Simulation summary

At the r2SCAN+rVV10 level, Y8Bi3AsTe4 (space group R-3m, No. 166) shows a nearest-neighbour Y–As distance of 2.92 Å, a nearest-neighbour Y–Bi distance of 3.07 Å and a nearest-neighbour Y–Te distance of 3.09 Å.
According to r2SCAN, Nb2Co6B (space group Fm-3m, No. 225) has a nearest-neighbour Co–B distance of 1.92 Å and a nearest-neighbour Nb–Co distance of 2.61 Å.
According to r2SCAN+U+rVV10, CsTlFeBr4 (space group P21/m, No. 11) has a nearest-neighbour Fe–Br distance of 2.43 Å, a nearest-neighbour Tl–Br distance of 3.29 Å and a nearest-neighbour Cs–Br distance of 3.51 Å.
According to r2SCAN, BaMgAu2 (space group Pnma, No. 62) has a nearest-neighbour Mg–Au distance of 2.72 Å and a nearest-neighbour Ba–Au distance of 3.38 Å.
According to r2SCAN, ScHfNi2 (space group Amm2, No. 38) has a shortest Ni–Ni distance of 2.59 Å, a nearest-neighbour Sc–Ni distance of 2.62 Å and a nearest-neighbour Hf–Ni distance of 2.63 Å.
According to r2SCAN, Fe3AlGe (space group R-3m) has a nearest-neighbour Fe–Ge distance of 2.47 Å and a nearest-neighbour Fe–Al distance of 2.52 Å.
At the r2SCAN+rVV10 level, C12H24Cl2CuN4O18Sr2 (space group P-1) shows a nearest-neighbour Sr–O distance of 2.50 Å.
At the r2SCAN level, TlSrF3 (space group R3c, No. 161) shows a nearest-neighbour Sr–F distance of 2.40 Å and a nearest-neighbour Tl–F distance of 2.72 Å.
At the r2SCAN+rVV10 level, zinc indium selenide (space group P-42m, No. 111) shows a nearest-neighbour Zn–Se distance of 2.47 Å and a nearest-neighbour In–Se distance of 2.60 Å.
According to r2SCAN+rVV10, Tl2Y2PaS6 (space group C2/m, No. 12) has a nearest-neighbour Pa–S distance of 2.73 Å, a nearest-neighbour Y–S distance of 2.74 Å and a nearest-neighbour Tl–S distance of 3.22 Å.
At the r2SCAN+rVV10 level, Cd3MnSe4 (space group P-43m, No. 215) shows a nearest-neighbour Mn–Se distance of 2.53 Å and a nearest-neighbour Cd–Se distance of 2.64 Å.
At the r2SCAN+rVV10 level, Cs3U3NpS8 (space group R-3m) shows a nearest-neighbour U–S distance of 2.78 Å, a nearest-neighbour Np–S distance of 2.81 Å and a nearest-neighbour Cs–S distance of 3.50 Å.